Relaxed structures from a DFT study of O on As's site at the coherent twin boundary on (111) in BAs (F-43m); a rotation twin

They can include metastable forms, forms that only their symmetry keeps from distorting, and reference structures, such as a clean host or a free molecule. Many lattices were held, and may come from another functional. Learned potentials proposed many of the starting structures, and made any amorphous part.

A periodic cell with the fault and a point defect at one site (143 As, 144 B and 1 O atoms, charge +1), relaxed in r2SCAN:
288
Lattice="10.1538 -5.8623 0 0 11.7246 0 0 0 33.2042" pbc="T T T"
As 8.449 -2.924 2.046
As 3.386 -0.001 2.035
As 6.767 0.004 2.046
As 1.687 2.939 2.041
As 5.078 2.937 2.047
As 10.144 5.863 2.041
As 1.688 8.789 2.047
As 5.072 8.794 2.046
As 10.149 0.004 2.052
As 8.458 2.934 2.051
As 3.38 5.864 2.051
As 6.763 5.864 2.052
B 10.148 -3.905 2.711
B 1.691 -0.971 2.708
B 5.076 -0.976 2.734
B 8.457 -0.971 2.744
B 3.378 1.952 2.708
B 6.766 1.955 2.743
B 10.149 1.959 2.748
B 1.688 4.89 2.745
B 5.071 4.887 2.748
B 8.456 4.887 2.745
B 3.382 7.819 2.743
B 6.762 7.818 2.744
As 10.123 -3.89 4.809
As 5.082 -0.98 4.804
As 8.457 -0.971 4.816
As 3.403 1.966 4.809
As 6.772 1.958 4.816
As 1.687 4.887 4.818
As 5.07 4.881 4.822
As 8.458 4.89 4.818
As 0.001 7.825 4.823
As 3.383 7.813 4.816
As 6.763 7.818 4.816
As 1.692 10.727 4.809
B 1.684 0.983 5.161
B 6.767 -1.952 5.509
B 3.399 -1.949 5.499
B 10.149 -1.943 5.513
B 5.081 0.963 5.499
B 8.464 0.984 5.514
B 3.372 3.904 5.517
B 6.767 3.911 5.513
B 10.151 3.922 5.517
B 1.689 6.841 5.513
B 5.073 6.834 5.514
B 8.45 6.839 5.513
As 8.47 -4.849 7.582
As 10.129 -1.978 7.582
As 6.753 -1.943 7.579
As 5.085 0.999 7.568
As 8.486 1.011 7.583
As 3.31 3.779 7.583
As 6.774 3.917 7.582
As 1.688 6.832 7.582
As 5.061 6.802 7.583
As 3.371 9.754 7.569
As 0.075 9.901 7.583
O 1.285 1.212 7.89
B 8.423 -2.908 8.27
B 6.788 0.006 8.288
B 0.183 0.304 8.266
B 1.523 2.621 8.265
B 5.073 2.934 8.281
B 8.504 3.001 8.275
B 0.008 5.847 8.28
B 3.346 5.791 8.275
B 6.787 5.865 8.28
B 1.689 8.797 8.281
B 5.083 8.775 8.288
B 3.656 -0.156 8.398
As 8.451 -2.924 10.368
As 0.017 0.032 10.368
As 3.41 -0.014 10.405
As 6.78 0.006 10.377
As 1.674 2.902 10.368
As 5.078 2.934 10.372
As 8.472 2.944 10.366
As 3.38 5.848 10.366
As 0.007 5.855 10.371
As 6.78 5.861 10.371
As 1.691 8.793 10.372
As 5.078 8.783 10.377
B 8.466 -4.875 11.07
B 6.766 -1.951 11.069
B 10.148 -1.962 11.07
B 1.691 0.979 11.097
B 5.097 0.988 11.081
B 8.474 0.983 11.061
B 3.373 3.897 11.055
B 6.775 3.909 11.065
B 1.695 6.835 11.065
B 5.078 6.827 11.061
B 3.385 9.749 11.081
B 0.006 9.788 11.055
As 8.464 -4.882 13.137
As 6.77 -1.953 13.138
As 5.084 0.98 13.148
As 8.468 0.98 13.133
As -0.001 3.906 13.137
As 3.382 3.903 13.131
As 6.773 3.909 13.134
As 1.694 6.838 13.134
As 5.079 6.835 13.133
As 0.004 9.778 13.131
As 3.387 9.765 13.148
As 1.707 0.97 13.156
B 6.77 -3.909 13.825
B 5.08 -0.978 13.829
B 8.463 -0.976 13.824
B 0.003 1.953 13.825
B 3.391 1.955 13.835
B 6.778 1.957 13.827
B 1.692 4.883 13.823
B 5.076 4.881 13.821
B 8.464 4.888 13.823
B 0.004 7.82 13.821
B 3.387 7.809 13.827
B 1.695 10.743 13.835
As 6.77 -3.908 15.897
As 5.079 -0.977 15.901
As 8.463 -0.976 15.897
As 0.003 1.953 15.898
As 3.389 1.955 15.904
As 6.774 1.955 15.899
As 1.694 4.884 15.896
As 5.078 4.884 15.895
As 8.464 4.886 15.896
As 0.003 7.818 15.895
As 3.387 7.814 15.899
As 1.694 10.745 15.904
B 5.078 -2.932 16.588
B 8.463 -2.931 16.584
B 0.002 -0.001 16.588
B 3.386 0 16.59
B 6.771 0 16.588
B 1.694 2.931 16.588
B 5.081 2.932 16.589
B 8.465 2.932 16.587
B 0.002 5.863 16.584
B 3.386 5.86 16.587
B 6.77 5.862 16.584
B 1.695 8.791 16.589
As 5.078 -2.932 18.66
As 8.462 -2.931 18.658
As 0.001 0 18.66
As 3.386 0 18.661
As 6.771 0 18.66
As 1.693 2.931 18.66
As 5.079 2.932 18.661
As 8.463 2.931 18.659
As 0.001 5.863 18.658
As 3.386 5.861 18.659
As 6.77 5.862 18.658
As 1.693 8.792 18.661
B 8.462 -4.885 19.347
B 3.385 -1.955 19.349
B 6.77 -1.954 19.348
B 1.693 0.977 19.348
B 5.078 0.977 19.349
B 8.463 0.977 19.348
B 0 3.908 19.347
B 3.386 3.908 19.348
B 6.771 3.909 19.349
B 1.693 6.838 19.349
B 5.077 6.839 19.348
B 0.001 9.77 19.348
As 8.461 -4.885 21.42
As 3.385 -1.955 21.421
As 6.769 -1.954 21.42
As 1.692 0.977 21.42
As 5.077 0.977 21.421
As 8.462 0.977 21.42
As -0.001 3.908 21.42
As 3.384 3.908 21.42
As 6.769 3.909 21.42
As 1.692 6.839 21.42
As 5.077 6.839 21.42
As 0 9.77 21.42
B 6.769 -3.908 22.109
B 1.692 -0.977 22.109
B 5.077 -0.977 22.109
B 8.461 -0.977 22.109
B -0.001 1.954 22.109
B 3.384 1.954 22.109
B 6.769 1.954 22.109
B 1.692 4.885 22.109
B 5.076 4.885 22.109
B 8.461 4.886 22.109
B 0 7.816 22.109
B 3.384 7.816 22.109
As 6.768 -3.908 24.18
As 10.152 -3.908 24.179
As 1.691 -0.977 24.18
As 5.076 -0.977 24.18
As 8.46 -0.977 24.18
As 3.383 1.954 24.18
As 6.768 1.954 24.18
As 10.153 1.954 24.18
As 1.691 4.885 24.18
As 5.076 4.885 24.18
As 8.46 4.886 24.18
As 3.383 7.816 24.18
B 10.152 -5.862 24.87
B 5.075 -2.931 24.87
B 8.46 -2.931 24.87
B 3.383 0 24.87
B 6.768 0 24.87
B 10.152 0 24.87
B 1.69 2.931 24.87
B 5.075 2.931 24.87
B 8.46 2.931 24.87
B 3.383 5.862 24.87
B 6.767 5.862 24.87
B 1.691 8.793 24.87
As 8.459 -2.931 26.964
As 3.382 0 26.964
As 6.767 0 26.963
As 10.151 0 26.964
As 1.689 2.932 26.964
As 5.075 2.931 26.964
As 8.459 2.931 26.963
As 3.382 5.862 26.963
As 6.766 5.863 26.964
As 10.151 5.863 26.964
As 1.69 8.793 26.964
As 5.074 8.793 26.963
B 10.151 -3.908 27.659
B 5.074 -0.977 27.658
B 8.459 -0.977 27.659
B 3.382 1.955 27.658
B 6.767 1.955 27.658
B 10.151 1.954 27.659
B 1.69 4.886 27.659
B 5.074 4.886 27.659
B 8.459 4.886 27.659
B 3.382 7.816 27.658
B 6.766 7.817 27.659
B 1.689 10.748 27.658
As 10.15 -3.907 29.727
As 5.074 -0.976 29.726
As 8.458 -0.976 29.727
As 3.381 1.955 29.726
As 6.767 1.955 29.726
As 10.15 1.954 29.727
As 1.689 4.886 29.727
As 5.074 4.886 29.727
As 8.458 4.886 29.727
As 3.381 7.816 29.726
As 6.765 7.817 29.727
As 1.689 10.748 29.726
B 6.766 -1.953 30.416
B 10.15 -1.953 30.416
B 1.689 0.978 30.415
B 5.074 0.978 30.415
B 8.458 0.978 30.418
B 3.382 3.91 30.416
B 6.765 3.909 30.418
B 10.15 3.908 30.416
B 1.689 6.841 30.417
B 5.073 6.84 30.418
B 8.457 6.84 30.416
B 3.381 9.77 30.415
As 6.764 -1.952 32.488
As 10.148 -1.95 32.488
As 1.688 0.979 32.487
As 5.075 0.979 32.485
As 8.458 0.979 32.49
As 3.382 3.911 32.487
As 6.766 3.91 32.49
As 10.149 3.908 32.487
As 1.688 6.84 32.49
As 5.073 6.84 32.49
As 8.455 6.841 32.488
As 3.381 9.77 32.485
B 8.457 -2.929 33.177
B 3.382 0.001 33.169
B 6.766 0.002 33.179
B 10.15 0.003 33.183
B 1.688 2.935 33.173
B 5.072 2.932 33.177
B 8.457 2.932 33.183
B 3.381 5.864 33.183
B 6.764 5.864 33.183
B 10.148 5.863 33.173
B 1.689 8.796 33.177
B 5.073 8.794 33.179

A periodic cell with the fault and a point defect at one site (143 As, 144 B and 1 O atoms, charge +1), relaxed in r2SCAN:
288
Lattice="10.1538 -5.8623 0 0 11.7246 0 0 0 33.2042" pbc="T T T"
As 5.076 -2.931 2.045
As 8.459 -2.93 2.043
As -0.001 0 2.043
As 3.385 0 2.044
As 6.769 0.001 2.045
As 1.692 2.932 2.043
As 5.079 2.932 2.043
As 8.462 2.931 2.045
As -0.001 5.862 2.045
As 3.385 5.862 2.045
As 6.769 5.863 2.045
As 1.692 8.791 2.043
B 6.769 -3.908 2.736
B 10.151 -3.907 2.73
B 5.077 -0.977 2.735
B 8.461 -0.977 2.736
B 3.387 1.956 2.73
B 6.77 1.954 2.736
B 1.692 4.886 2.734
B 5.077 4.886 2.736
B 8.461 4.885 2.734
B 0 7.816 2.736
B 3.385 7.816 2.736
B 1.692 10.745 2.73
As 6.767 -3.907 4.809
As 10.15 -3.906 4.8
As 5.078 -0.978 4.807
As 8.459 -0.976 4.809
As 3.388 1.956 4.8
As 6.771 1.955 4.809
As 1.692 4.886 4.807
As 5.079 4.886 4.809
As 8.461 4.885 4.806
As 0 7.813 4.809
As 3.385 7.813 4.809
As 1.692 10.743 4.8
B 8.46 -4.885 5.493
B 3.385 -1.955 5.493
B 6.769 -1.954 5.502
B 1.692 0.977 5.471
B 5.078 0.977 5.493
B 8.462 0.977 5.504
B -0.001 3.909 5.493
B 3.385 3.909 5.493
B 6.77 3.908 5.502
B 1.692 6.839 5.502
B 5.077 6.839 5.504
B -0.001 9.769 5.493
As 1.692 0.977 7.532
As 8.454 -4.882 7.566
As 6.767 -1.953 7.575
As 10.147 -1.95 7.566
As 5.084 0.98 7.566
As 8.462 0.977 7.578
As 3.391 3.912 7.566
As 6.772 3.909 7.575
As 1.692 6.836 7.575
As 5.077 6.839 7.578
As -0.001 9.762 7.566
As 3.385 9.762 7.566
B 0.001 0 8.218
B 3.383 0 8.218
B 1.692 2.929 8.218
B 5.077 -2.931 8.273
B 8.461 -2.931 8.265
B 6.769 0 8.273
B 5.077 2.931 8.265
B 8.462 2.931 8.273
B 0 5.861 8.273
B 3.385 5.861 8.273
B 6.77 5.862 8.273
B 1.692 8.793 8.265
As 3.407 -0.013 10.339
As 1.693 2.956 10.339
As 10.132 5.849 10.339
As 5.075 -2.93 10.37
As 8.461 -2.931 10.361
As 6.767 0.001 10.37
As 5.078 2.931 10.361
As 8.464 2.932 10.37
As 0.001 5.859 10.37
As 3.384 5.859 10.37
As 6.772 5.863 10.37
As 1.692 8.792 10.361
B 1.692 0.977 10.679
B 8.471 -4.879 11.062
B 6.77 -1.955 11.065
B 10.153 -1.966 11.062
B 5.067 0.983 11.062
B 8.462 0.976 11.067
B 3.386 3.896 11.062
B 6.769 3.907 11.065
B 1.692 6.84 11.065
B 5.077 6.839 11.067
B 0.01 9.775 11.062
B 3.374 9.775 11.062
As 8.563 -4.91 13.132
As 6.783 -1.963 13.132
As 3.355 -1.854 13.132
As 4.976 0.952 13.132
As 8.462 0.977 13.131
As 0.072 3.832 13.132
As 3.313 3.832 13.132
As 6.755 3.899 13.132
As 5.077 6.839 13.131
As 1.692 6.855 13.132
As 0.03 9.87 13.132
O 1.692 0.976 13.557
B 6.822 -3.917 13.825
B 5.087 -0.984 13.822
B 8.495 -1.02 13.825
B 1.692 -0.671 13.848
B 0.263 1.801 13.849
B 3.122 1.802 13.849
B 6.716 1.945 13.825
B 5.043 4.843 13.825
B 1.692 4.897 13.822
B 8.451 4.879 13.822
B 0.019 7.867 13.825
B 3.365 7.866 13.825
As 6.779 -3.913 15.892
As 5.077 -0.977 15.899
As 8.47 -0.983 15.892
As 1.692 -0.942 15.916
As 0.031 1.936 15.917
As 3.354 1.936 15.917
As 6.76 1.949 15.892
As 1.692 4.884 15.899
As 5.068 4.879 15.892
As 8.462 4.885 15.899
As 0.001 7.827 15.892
As 3.384 7.827 15.892
B 5.082 -2.932 16.581
B 8.472 -2.938 16.572
B 3.388 -0.003 16.619
B 6.771 -0.005 16.581
B 1.692 2.935 16.619
B 5.066 2.925 16.572
B 8.456 2.931 16.581
B 0.002 5.866 16.581
B 3.382 5.866 16.581
B 6.767 5.857 16.581
B 10.15 5.859 16.619
B 1.692 8.805 16.572
As 5.08 -2.933 18.656
As 8.469 -2.936 18.654
As 3.388 -0.003 18.679
As 6.772 -0.002 18.656
As 1.692 2.935 18.679
As 5.069 2.927 18.654
As 8.459 2.93 18.656
As 0 5.865 18.656
As 3.384 5.865 18.656
As 6.766 5.86 18.656
As 10.15 5.86 18.679
As 1.692 8.802 18.653
B 6.773 -1.957 19.342
B 8.461 0.977 19.346
B 6.765 3.905 19.342
B 1.692 6.844 19.342
B 5.077 6.839 19.346
B 10.152 -1.951 19.352
B 1.692 0.977 19.359
B 5.08 0.976 19.352
B 3.385 3.911 19.352
B 10.151 3.905 19.352
B 8.458 6.838 19.352
B 3.387 9.767 19.352
As 6.771 -1.955 21.418
As 10.152 -1.952 21.423
As 1.692 0.977 21.428
As 5.079 0.978 21.423
As 8.461 0.977 21.42
As 3.386 3.91 21.423
As 6.767 3.907 21.418
As 10.153 3.905 21.423
As 1.692 6.841 21.418
As 5.077 6.839 21.42
As 8.458 6.84 21.423
As 3.385 9.768 21.423
B 6.768 -3.908 22.11
B 10.152 -3.908 22.111
B 5.078 -0.978 22.108
B 8.46 -0.977 22.11
B 3.386 1.955 22.111
B 6.77 1.954 22.11
B 1.692 4.887 22.108
B 5.077 4.886 22.11
B 8.46 4.884 22.108
B -0.001 7.815 22.11
B 3.384 7.815 22.11
B 1.692 10.746 22.111
As 6.768 -3.908 24.181
As 10.153 -3.908 24.181
As 1.692 -0.978 24.181
As 5.077 -0.977 24.18
As 8.46 -0.976 24.181
As 3.385 1.955 24.181
As 6.77 1.955 24.181
As 1.692 4.886 24.18
As 5.077 4.886 24.181
As 8.46 4.885 24.18
As 0 7.816 24.181
As 3.384 7.816 24.181
B 5.076 -2.931 24.871
B 8.46 -2.931 24.871
B -0.001 0 24.87
B 3.384 0 24.87
B 6.769 0 24.871
B 1.692 2.932 24.87
B 5.077 2.932 24.871
B 8.461 2.931 24.871
B -0.001 5.862 24.871
B 3.384 5.862 24.871
B 6.769 5.863 24.871
B 1.692 8.793 24.871
As 5.076 -2.931 26.964
As 8.461 -2.931 26.964
As -0.001 0 26.963
As 3.384 0 26.963
As 6.769 0 26.964
As 1.692 2.932 26.963
As 5.077 2.932 26.964
As 8.461 2.932 26.964
As -0.001 5.862 26.964
As 3.384 5.862 26.964
As 6.769 5.863 26.964
As 1.692 8.793 26.964
B 6.769 -3.908 27.658
B 1.692 -0.977 27.658
B 5.076 -0.977 27.658
B 8.461 -0.977 27.658
B 0 1.955 27.658
B 3.384 1.955 27.658
B 6.769 1.955 27.658
B 1.692 4.885 27.658
B 5.077 4.886 27.658
B 8.461 4.886 27.658
B 0 7.817 27.658
B 3.384 7.817 27.658
As 6.769 -3.908 29.727
As 1.692 -0.977 29.726
As 5.076 -0.977 29.726
As 8.461 -0.977 29.727
As -0.001 1.954 29.726
As 3.384 1.954 29.726
As 6.769 1.955 29.726
As 1.692 4.885 29.726
As 5.076 4.886 29.727
As 8.461 4.886 29.726
As -0.001 7.817 29.727
As 3.384 7.817 29.726
B 8.461 -4.885 30.415
B 3.384 -1.954 30.415
B 6.768 -1.953 30.415
B 1.692 0.977 30.415
B 5.077 0.977 30.415
B 8.461 0.977 30.416
B 0 3.909 30.415
B 3.384 3.909 30.415
B 6.769 3.909 30.415
B 1.692 6.839 30.415
B 5.076 6.84 30.416
B -0.001 9.771 30.415
As 8.461 -4.885 32.487
As 3.384 -1.954 32.487
As 6.768 -1.954 32.487
As 1.692 0.977 32.487
As 5.077 0.978 32.487
As 8.461 0.977 32.487
As -0.001 3.909 32.487
As 3.385 3.909 32.487
As 6.769 3.909 32.487
As 1.692 6.839 32.487
As 5.076 6.84 32.487
As 0 9.77 32.487
B 5.076 -2.931 33.177
B 8.46 -2.93 33.176
B -0.001 0 33.176
B 3.385 0 33.176
B 6.769 0 33.177
B 1.692 2.932 33.176
B 5.078 2.932 33.176
B 8.461 2.931 33.177
B 0 5.863 33.177
B 3.384 5.863 33.177
B 6.769 5.863 33.177
B 1.692 8.793 33.176

A periodic cell with the fault and a point defect at one site (143 As, 144 B and 1 O atoms, charge +1), relaxed in r2SCAN:
288
Lattice="10.1538 -5.8623 0 0 11.7246 0 0 0 33.2042" pbc="T T T"
As 8.453 -2.937 2.059
As 3.376 -0.005 2.059
As 6.761 -0.006 2.061
As 10.146 -0.005 2.06
As 1.684 2.926 2.059
As 5.067 2.925 2.06
As 8.451 2.925 2.06
As 3.375 5.859 2.061
As 6.759 5.856 2.06
As 10.145 5.857 2.059
As 1.683 8.789 2.059
As 5.068 8.789 2.06
B 8.452 4.88 2.75
B 10.145 -3.914 2.751
B 5.067 -0.982 2.752
B 8.455 -0.984 2.753
B 3.375 1.948 2.752
B 6.757 1.947 2.753
B 10.144 1.949 2.751
B 1.683 4.879 2.752
B 5.065 4.878 2.753
B 3.375 7.814 2.753
B 6.76 7.81 2.751
B 1.683 10.743 2.751
As 10.142 -3.916 4.826
As 5.063 -0.983 4.827
As 8.453 -0.987 4.828
As 3.37 1.946 4.827
As 6.752 1.944 4.829
As 10.141 1.948 4.824
As 1.68 4.877 4.827
As 5.06 4.876 4.829
As 8.448 4.878 4.822
As 3.371 7.814 4.829
As 6.757 7.809 4.824
As 1.68 10.742 4.826
B 6.757 -1.961 5.515
B 10.148 -1.966 5.526
B 1.679 0.969 5.518
B 5.056 0.967 5.527
B 8.448 0.968 5.514
B 3.365 3.896 5.527
B 6.755 3.9 5.512
B 10.14 3.903 5.516
B 1.68 6.832 5.515
B 5.062 6.833 5.514
B 8.45 6.831 5.516
B 3.371 9.772 5.526
As 6.753 -1.962 7.584
As 10.146 -1.971 7.606
As 1.672 0.966 7.594
As 5.049 0.967 7.607
As 8.445 0.966 7.582
As 3.362 3.89 7.607
As 6.754 3.9 7.58
As 10.139 3.9 7.589
As 1.677 6.83 7.584
As 5.058 6.832 7.582
As 8.447 6.831 7.589
As 3.366 9.773 7.606
B 8.445 -2.939 8.279
B 3.341 0.008 8.327
B 6.75 -0.008 8.278
B 10.14 -0.01 8.277
B 1.677 2.89 8.327
B 5.064 2.924 8.281
B 8.444 2.92 8.27
B 3.367 5.851 8.278
B 6.751 5.854 8.27
B 10.144 5.857 8.289
B 1.677 8.784 8.279
B 5.061 8.788 8.277
As 8.45 -2.941 10.368
As 6.752 -0.012 10.369
As 10.144 -0.007 10.365
As 5.066 2.926 10.37
As 8.44 2.914 10.358
As 10.117 5.842 10.389
As 3.365 5.855 10.369
As 6.743 5.853 10.358
As 1.677 8.789 10.368
As 5.065 8.789 10.365
As 3.327 0.009 10.466
As 1.671 2.878 10.466
B 6.759 -1.963 11.063
B 10.145 -1.955 11.062
B 5.062 0.98 11.071
B 8.449 0.965 11.058
B 3.379 3.895 11.071
B 6.757 3.902 11.06
B 10.122 3.887 11.051
B 1.679 6.837 11.063
B 5.06 6.836 11.058
B 8.426 6.824 11.051
B 3.379 9.765 11.062
B 1.576 0.91 11.338
O 1.335 0.771 12.985
As 6.778 -1.953 13.126
As 3.344 -1.856 13.109
As 5.116 0.971 13.127
As 8.496 0.957 13.12
As 0.064 3.825 13.109
As 3.398 3.947 13.127
As 6.774 3.912 13.125
As 10.135 3.928 13.105
As 1.697 6.848 13.126
As 8.469 6.814 13.105
As 5.077 6.881 13.12
B 1.59 -0.724 13.667
B 0.166 1.74 13.668
B 6.794 -3.898 13.82
B 5.082 -0.969 13.827
B 8.5 -1.022 13.82
B 6.818 1.966 13.837
B 1.701 4.887 13.828
B 5.111 4.923 13.837
B 8.452 4.88 13.815
B 0.021 7.834 13.82
B 3.364 7.873 13.82
B 3.722 2.15 13.957
As 1.694 -0.889 15.811
As 0.076 1.913 15.811
As 6.795 -3.898 15.882
As 5.096 -0.968 15.89
As 8.491 -0.977 15.88
As 3.414 1.972 15.925
As 6.803 1.96 15.898
As 1.709 4.898 15.89
As 5.098 4.913 15.898
As 8.475 4.894 15.888
As 0.021 7.834 15.882
As 3.399 7.843 15.88
B 8.512 -2.939 16.527
B 1.71 8.842 16.527
B 5.099 -2.92 16.577
B 0.016 0.01 16.585
B 3.406 0.011 16.57
B 6.794 0.002 16.578
B 1.712 2.945 16.57
B 8.489 2.945 16.586
B 5.136 2.966 16.595
B 0.02 5.877 16.577
B 3.398 5.884 16.578
B 6.795 5.88 16.586
As 5.097 -2.921 18.648
As 8.5 -2.934 18.623
As 3.399 0.011 18.647
As 6.791 0.006 18.649
As 1.709 2.938 18.648
As 0.019 5.875 18.648
As 3.401 5.879 18.649
As 1.709 8.828 18.623
As 0.017 0.01 18.653
As 5.099 2.944 18.664
As 8.483 2.942 18.656
As 6.789 5.875 18.656
B 8.483 -4.875 19.341
B 6.798 -1.952 19.324
B 3.403 -1.942 19.334
B 1.708 0.986 19.341
B 5.096 0.984 19.338
B 8.48 0.986 19.342
B 0.02 3.918 19.334
B 3.4 3.921 19.338
B 6.794 3.923 19.346
B 1.708 6.864 19.324
B 5.094 6.851 19.342
B 0.02 9.784 19.341
As 8.477 -4.876 21.415
As 6.791 -1.951 21.405
As 3.399 -1.945 21.41
As 1.707 0.985 21.415
As 5.092 0.984 21.413
As 8.477 0.984 21.415
As 0.015 3.916 21.41
As 3.398 3.917 21.413
As 6.784 3.917 21.419
As 5.091 6.848 21.415
As 1.706 6.856 21.405
As 0.017 9.779 21.415
B 6.784 -3.901 22.104
B 1.707 -0.969 22.105
B 5.094 -0.972 22.097
B 8.477 -0.971 22.102
B 0.015 1.963 22.105
B 3.399 1.962 22.103
B 6.783 1.961 22.105
B 1.705 4.897 22.097
B 5.09 4.894 22.105
B 8.478 4.894 22.104
B 0.014 7.825 22.104
B 3.398 7.826 22.102
As 6.78 -3.903 24.177
As 1.704 -0.972 24.178
As 5.089 -0.973 24.174
As 8.472 -0.973 24.176
As 0.011 1.96 24.178
As 3.395 1.96 24.177
As 6.78 1.959 24.178
As 1.702 4.893 24.174
As 5.087 4.891 24.178
As 8.473 4.891 24.178
As 0.011 7.822 24.177
As 3.394 7.822 24.176
B 5.086 -2.927 24.868
B 8.471 -2.927 24.869
B 0.011 0.005 24.869
B 3.396 0.004 24.867
B 6.779 0.004 24.868
B 1.702 2.937 24.867
B 5.087 2.936 24.869
B 8.471 2.936 24.869
B 0.009 5.867 24.868
B 3.394 5.868 24.868
B 6.779 5.867 24.869
B 1.702 8.798 24.869
As 5.082 -2.929 26.964
As 8.467 -2.929 26.965
As 0.005 0.002 26.965
As 3.39 0.002 26.964
As 6.774 0.002 26.964
As 1.698 2.934 26.964
As 5.082 2.933 26.965
As 8.467 2.933 26.965
As 0.005 5.864 26.964
As 3.389 5.865 26.964
As 6.774 5.864 26.965
As 1.697 8.796 26.965
B 6.774 -3.906 27.661
B 1.697 -0.975 27.66
B 5.082 -0.975 27.66
B 8.466 -0.975 27.66
B 0.005 1.956 27.66
B 3.389 1.956 27.66
B 6.774 1.956 27.66
B 1.697 4.887 27.66
B 5.081 4.887 27.66
B 8.466 4.887 27.66
B 0.005 7.818 27.661
B 3.389 7.818 27.66
As 6.77 -3.909 29.732
As 1.693 -0.978 29.732
As 5.078 -0.978 29.732
As 8.462 -0.978 29.732
As 0 1.954 29.732
As 3.385 1.954 29.732
As 6.77 1.953 29.732
As 1.693 4.885 29.732
As 5.077 4.885 29.732
As 8.462 4.885 29.732
As 0 7.816 29.732
As 3.385 7.816 29.732
B 3.385 -1.955 30.423
B 6.769 -1.955 30.423
B 1.692 0.976 30.423
B 5.077 0.976 30.423
B 8.461 0.976 30.423
B 0 3.907 30.423
B 3.384 3.908 30.423
B 6.769 3.907 30.423
B 1.692 6.839 30.423
B 5.077 6.838 30.423
B 8.461 6.838 30.423
B 0 9.77 30.423
As 6.765 -1.957 32.498
As 10.15 -1.957 32.497
As 1.688 0.974 32.497
As 5.073 0.974 32.498
As 8.457 0.974 32.498
As 3.38 3.906 32.498
As 6.764 3.905 32.497
As 10.149 3.905 32.498
As 1.688 6.837 32.498
As 5.072 6.837 32.498
As 8.457 6.836 32.498
As 3.38 9.768 32.497
B 8.457 -2.935 33.189
B 3.38 -0.003 33.189
B 6.765 -0.004 33.19
B 10.149 -0.003 33.189
B 1.688 2.928 33.189
B 5.072 2.927 33.189
B 8.456 2.927 33.189
B 3.379 5.86 33.19
B 6.763 5.858 33.189
B 10.149 5.859 33.189
B 1.687 8.791 33.189
B 5.072 8.79 33.189
